Computed values

According to PBE, HgZnSn2O6 (R3) (biaxially strained by +2.4% in the (0001) plane) (remark: doubtful) has a direction-averaged hole mass m_h (harmonic mean) of 3.889 m_0 and a ΔE vs. the undeformed cell of 12.76 meV atom⁻¹.
According to PBE, LaAlTa2O8 (C2) (biaxially strained by -1% in the (100) plane) (remark: doubtful) has a direction-averaged hole mass m_h (harmonic mean) of 1.639 m_0.
According to PBE+D3, Au2PbS3 (Cc) (+1% uniaxial strain along [010]) has a direction-averaged hole mass m_h (harmonic mean) of 0.380 m_0.
At the GLLB-SC level, h-tungsten(VI) oxide (P6/mmm) shows a direction-averaged hole mass m_h (harmonic mean) of 1.914 m_0.
At the GLLB-SC level, Sc2InGaO6 (R3) (biaxially strained by -2.25% in the (0001) plane) (remark: doubtful) shows a direction-averaged hole mass m_h (harmonic mean) of 4.102 m_0.
According to PBEsol, Ga2Al2P3As (Pm) ((100) biaxial strain, ε_∥ = +3.6%, ε_⊥ = 0) has a direction-averaged hole mass m_h (harmonic mean) of 0.215 m_0, a ΔE vs. the undeformed cell of 31.38 meV atom⁻¹ and an average in-plane stress (σ_xx + σ_yy)/2 (tensile > 0) of 6.266 GPa.
At the PBE+D3(BJ) level, Zn5S4Te (R3m) (remark: doubtful: the gap is so narrow that the bands may be inverted) shows a direction-averaged hole mass m_h (harmonic mean) of 0.263 m_0.
At the PBEsol level, H4MnO2Br2 (C2/m) (+3% uniaxial strain along [010], other dimensions held) (remark: not the ground state; doubtful) shows a direction-averaged hole mass m_h (harmonic mean) of 1.819 m_0.
At the LDA level, WMoS4 (R3m) (biaxially strained by +3% in the (0001) plane) (remark: doubtful: the gap is so narrow that the bands may be inverted) shows a direction-averaged hole mass m_h (harmonic mean) of 0.533 m_0.
At the LDA level, Sc2GeSb2Se7 (P-3m1) (remark: doubtful) shows a direction-averaged hole mass m_h (harmonic mean) of 0.746 m_0.
At the r²SCAN level, GePN3 (Amm2) shows a direction-averaged hole mass m_h (harmonic mean) of 0.854 m_0.
At the PBEsol level, brizziite (sodium antimonate) (biaxially strained by -1% in the (0001) plane) (remark: doubtful) shows a direction-averaged hole mass m_h (harmonic mean) of 4.192 m_0.
According to PBEsol+D3, CdSnO2 (P4mm) (remark: doubtful) has a direction-averaged hole mass m_h (harmonic mean) of 0.750 m_0.
At the GFN1-xTB (tight binding) level, BP (P-6m2) (+2% biaxial strain in the (0001) plane, other dimensions held) shows a direction-averaged hole mass m_h (harmonic mean) of 0.331 m_0, a ΔE vs. the undeformed cell of 21.00 meV atom⁻¹ and an average in-plane stress (σ_xx + σ_yy)/2 (tensile > 0) of 10.01 GPa.
At the PBEsol level, moganite (SiO2) (C2/c) (-1% uniaxial strain along [001]) shows a direction-averaged hole mass m_h (harmonic mean) of 3.002 m_0, a ΔE vs. the undeformed cell of 0.437 meV atom⁻¹ and a uniaxial stress (tension positive) of -0.607 GPa.
At the PBEsol level, BN (Fmm2) (-3% uniaxial strain along [010]) shows a direction-averaged hole mass m_h (harmonic mean) of 0.923 m_0.